Computed values

CuZnCr4S8 (I-4m2), neutral Cu interstitial, 28-atom cell, from the pure elements by GGA-PBEsol → formation energy 0.84 eV
WMoGe4 (Cmmm) by HSE → density of states within about 0.4 eV of the Fermi level 0.129 states/eV per atom
AgIn3Sb2Te2 (P-4m2) by N12 → elastic constant C33 54.10 GPa, elastic constant C44 23.29 GPa, Poisson's ratio (Hill average) 0.306
HfV2O6 (C2/m), (110) facet, 6.5 Å thin film by HSE → ionization potential 6.54 eV
Na3LiS4 (C222) by GGA-PBEsol → mean distance from Na to its 4 nearest neighbours 2.783 Å
Cs2PbCl2Br2 (I4/mmm), (100) facet, 8.4 Å thin film by HSE → mean distance to the nearest neighbour 3.086 Å, distance between the film's outermost nuclei 5.748 Å, shortest distance between two atoms 2.758 Å
Si4C3Ge (Pmc21), (010) surface, 11.3 Å film by HSE12 → calculated smallest direct gap 1.607 eV
Zr2NiZn3 (P63/mmc), (10-10) facet, 13.2 Å thin film by AM05 → work function 2.98 eV
LaNb2Al4 (I4/mmm), neutral La-on-Nb antisite defect (La_Nb), 28-atom supercell by r²SCAN → mean outward shift of the defect site's first shell of neighbours 0.184 Å, largest shift of a host atom 0.286 Å
TiCrIrZn (F-43m) by TM → density of states within about 0.2 eV of the Fermi level 0.228 states/eV per atom, mean Fermi velocity 2.213 10⁵ m/s, spin polarisation near the Fermi level -70.61 %, largest spin moment on one atom 2.910 μB
Ba6NiAu (P-31c) by r²SCAN → density of states within about 0.4 eV of the Fermi level 0.910 states/eV per atom
Cd4Mg3ZnO8 (P1) by r²SCAN → calculated band gap 1.20 eV
Ir2Co2NiAl5, thin (110)-oriented layer, t_film ≈ 8 Å, surface ∥ parent {101}_tet by PBEsol+SOC → density of states within about 0.2 eV of the Fermi level 0.605 states/eV per atom
TiNbAl2 (I-4m2), Sn incorporated on the Al sublattice (Sn_Al) (site 1 of 2), 1-in-18 replacement by HSE (remark: doubtful: it includes the strain energy of another functional's geometry) → substitution energy 0.40 eV
CoPtF6 (P-31c) by PBEsol+U → elastic constant C13 46.86 GPa, elastic constant C33 96.38 GPa, elastic constant C44 42.03 GPa, largest spin moment on one atom 2.685 μB, Poisson's ratio (Hill average) 0.286
AuSb2S2 (P21/m) by rVV10 → bulk modulus 38 GPa
Ti11PdIr4 (Cc), dopants on mutually distant sites by r²SCAN → shortest distance between the two Pd atoms 4.683 Å
HfZr2Ru3 (P-3m1), (10-10) facet, 7.9 Å thin film by HISS → work function 3.40 eV
In3GaP2Sb2 (Amm2) by GAM → transverse speed of sound in a polycrystal 2.329 km/s, elastic Debye temperature 246.2 K
Co2Si3, thin (0001)-oriented layer, ≈9 Å thick, Si → Ge substitution at the outermost Si sites by HSE → density of states within about 0.2 eV of the Fermi level 0.420 states/eV per atom
Cs2K4IBr5 (Cmmm) by r²SCAN (remark: doubtful) → hole mass (harmonic mean over directions) 1.072 m_e
B2 NiAl (Pm-3m), Sb substituting for Al, 1 in 16 by PBEsol+DMFT → largest lasting moment of a d shell in the paramagnet 0.044 μB, largest instantaneous moment of a d shell 0.931 μB
SrCuO6I (P312), (11-20) surface, 5.1 Å film by HISS → electron affinity 4.68 eV
Zn6AgTi7O21 (R3), dopants on mutually distant sites by PBEsol+U → net spin moment of the cell 2 μB, largest spin moment on one atom 0.639 μB
Sc6Zn5Si (Cmmm), neutral Sc-on-Zn antisite defect (Sc_Zn) (site 2 of 3), 36-atom supercell by vdW-DF-cx → density of states within about 0.4 eV of the Fermi level 0.853 states/eV per atom
BaIrPtGa2 (P4/nmm), (100) surface, 8.7 Å film by optB88-vdW (remark: doubtful: it includes the strain energy of another functional's geometry) → surface energy 1.16 J/m2
Cu3Au-type PtCu3, Cd incorporated on the Cu sublattice (Cd_Cu), 1-in-24 replacement by GGA-PBEsol → density of states within about 0.4 eV of the Fermi level 0.438 states/eV per atom
Mn2Hg5 (P4/mbm) by r²SCAN → magnetic moment 1.19 μB/atom
RbBi2Br7 (P-1), (100) facet, 14.7 Å thin film by HSE (remark: doubtful: it includes the strain energy of another functional's geometry) → surface energy 0.13 J/m2
V4Pt5Au (P4/mmm) by LDA → density of states within about 0.2 eV of the Fermi level 0.720 states/eV per atom
PtPdAgGa (P4mm), neutral Ag-on-Pt antisite defect (Ag_Pt), 32-atom supercell by optB88-vdW → density of states within about 0.4 eV of the Fermi level 0.276 states/eV per atom
Ba2GaBi5 (I4mm), neutral Ga monovacancy (V_Ga), 32-atom supercell by mBEEF → density of states within about 0.4 eV of the Fermi level 0.518 states/eV per atom